Calculated properties

crystal, system, functional, remark, result
"Sr5Si3 on a silicon (001) substrate, with interfacial Au", -, r2SCAN with HSE06 band edges, this method failed its lab check, n-SBH 0.50 eV; p-SBH 0.62 eV
"interfacial bismuth impurity on silicon lattice sites, CoSi2(001) on Si(001), sevenfold interface", 1.69×10¹⁴/cm², hybrid DFT (HSE06), an idealized interface; the same calculation in r2SCAN failed its lab check, "barrier height for electrons (Φ_B,n) 0.19 eV; hole Schottky barrier height 0.96 eV"
Au(111) on BAs(110) (zinc blende structure), -, r2SCAN+rVV10 with HSE06 band edges, -, n-SBH 1.43 eV
manganese arsenide (10-10) (P6_3/mmc)/copper cadmium germanium selenide (001) (I-42m), -, r2SCAN+rVV10 with HSE06 band edges, this method failed a lab check: a barrier's change between two metals on one substrate, n-SBH 0.41 eV; p-SBH 0.42 eV
Te in place of N at the interface of TiN(111) on GaN(10-10), 3.03×10¹⁴ per cm², hybrid DFT (HSE06), a lone dopant may differ; an idealized interface; the same calculation in r2SCAN failed its lab check on Si and Ge, "barrier height for electrons (Φ_B,n) 0.56 eV; hole Schottky barrier height 2.64 eV"
"trichromium silicide on a silicon (110) substrate, with interfacial Zr", -, r2SCAN with HSE06 band edges, this method failed its lab check, n-SBH 0.34 eV; p-SBH 0.78 eV
Ba on In2AsP(110), -, r2SCAN with HSE06 band edges, this method failed a lab check: a barrier's change between two contacts on one III–V crystal; this method failed a lab check: a barrier's change between two nitrides or other such compounds on Si or Ge, n-SBH -0.11 eV; p-SBH 0.86 eV
vanadium on a gallium nitride (10-10) substrate, -, r2SCAN with HSE06 band edges, this method failed its lab check, n-SBH 0.88 eV; p-SBH 2.28 eV
nickel (111)/single-layer germanium selenide, -, r2SCAN+rVV10 with HSE06 band edges, "the sheet didn't stay whole; this method failed a lab check: a barrier's change between two contacts, against spectra", n-SBH 0.914 eV; p-SBH 0.956 eV
LuB2 on AlGaAs2(110), -, r2SCAN with HSE06 band edges, this method failed its lab check, n-SBH 0.85 eV; p-SBH 0.89 eV
strontium monosilicide on a 4H-SiC (0001) substrate, -, r2SCAN with HSE06 band edges, this method failed its lab check, n-SBH 0.74 eV; p-SBH 2.39 eV
"Hf5Si3 on a silicon (110) substrate, with interfacial Ga", -, r2SCAN with HSE06 band edges, this method failed its lab check, n-SBH 0.57 eV; p-SBH 0.55 eV
niobium nitride (10-10) (P-6m2)/aluminum phosphide (110) (F-43m), -, r2SCAN+rVV10 with HSE06 band edges, this method failed a lab check: a barrier's change between two metals on one substrate, n-SBH 0.28 eV; p-SBH 1.98 eV
molybdenum (110)/single-layer hafnium diselenide, -, r2SCAN+rVV10 with HSE06 band edges, "this method failed a lab check: a barrier's change between two contacts, against spectra", n-SBH 0.224 eV; p-SBH 0.912 eV
titanium monosilicide on an AlGaSb2 (110) substrate, -, r2SCAN with HSE06 band edges, this method failed a lab check: a barrier's change between two contacts on one III–V crystal; this method failed a lab check: a barrier's change between two nitrides or other such compounds on Si or Ge, n-SBH 0.49 eV; p-SBH 0.35 eV
NiGe on 3C-SiC(110), -, r2SCAN with HSE06 band edges, this method failed its lab check, n-SBH 0.83 eV; p-SBH 1.39 eV
cobalt (0001) (P6_3/mmc)/lanthanum oxide (0001) (P-3m1), -, r2SCAN+rVV10 with HSE06 band edges, this method failed a lab check: a barrier's change between two metals on one substrate, n-SBH 1.83 eV; p-SBH 3.44 eV
La_Ti at the C49-TiSi2(131)/Si(111) interface, 1.3×10¹⁴/cm², hybrid DFT (HSE06), an idealized interface; the same calculation in r2SCAN failed its lab check, "barrier height for electrons (Φ_B,n) 0.75 eV; hole Schottky barrier height 0.40 eV"
dinickel boride on an indium phosphide (110) substrate, -, r2SCAN with HSE06 band edges, this method failed its lab check, n-SBH 0.25 eV; p-SBH 1.09 eV
titanium nitride (110)/single-layer MoSSe (Se side down), -, r2SCAN+rVV10 with HSE06 band edges, "this method failed a lab check: a barrier's change between two contacts, against spectra", n-SBH 0.494 eV; p-SBH 1.453 eV
Ti4P3 on a gallium nitride (10-10) substrate, -, r2SCAN with HSE06 band edges, this method failed its lab check, n-SBH 0.60 eV; p-SBH 2.56 eV
TiN(001) on LiCl(001) (rock salt structure), -, r2SCAN+rVV10 with HSE06 band edges, -, n-SBH 2.48 eV
VNi2Ga on an aluminum antimonide (001) substrate, -, r2SCAN with HSE06 band edges, this method failed its lab check, n-SBH 0.98 eV; p-SBH 0.59 eV
a-Si0.9Nb0.1O2.05/gallium nitride stack, -, r2SCAN with hybrid band edges, a learned potential made the glass; this method failed a lab check: barrier for electrons, conduction band offset (Si0.9Nb0.1O2.05 relative to GaN) 3.164 eV
scandium monosulfide (100) (Fm-3m)/gallium oxide (100) (C2/m), -, r2SCAN+rVV10 with HSE06 band edges, this method failed a lab check: a barrier's change between two metals on one substrate, n-SBH -0.14 eV; p-SBH 4.30 eV
I4/mmm ZrH2(101) on I4/mcm SrS2(112), -, r2SCAN+rVV10 with HSE06 band edges, this method failed a lab check: a barrier's change between two metals on one substrate, n-SBH 1.04 eV; p-SBH 1.33 eV
Fddd TiGe2(010) on R-3 ZnGeO3(0001), -, r2SCAN+rVV10 with HSE06 band edges, this method failed a lab check: a barrier's change between two metals on one substrate, n-SBH 0.87 eV; p-SBH 3.59 eV
VPt3 on 4H-SiC(0001), -, r2SCAN with HSE06 band edges, this method failed its lab check, n-SBH 1.91 eV; p-SBH 1.22 eV
Ru2Si on an indium phosphide (110) substrate, -, r2SCAN with HSE06 band edges, this method failed a lab check: a barrier's change between two contacts on one III–V crystal; this method failed a lab check: a barrier's change between two nitrides or other such compounds on Si or Ge, n-SBH 0.19 eV; p-SBH 1.15 eV
yttrium fluoride (111) (β-YF3 structure)/palladium (001) interface, -, r2SCAN+rVV10 with HSE06 band edges, -, n-SBH 4.74 eV
ZrGe on SiGe(001), -, r2SCAN with HSE06 band edges, -, n-SBH 0.74 eV; p-SBH 0.30 eV
a-Ho0.5Sr0.5O1.07N0.12/gallium nitride stack, -, r2SCAN with hybrid band edges, a learned potential made the glass; this method failed a lab check: barrier for electrons; 4f levels left out, conduction band offset (Ho0.5Sr0.5O1.07N0.12 relative to GaN) 1.148 eV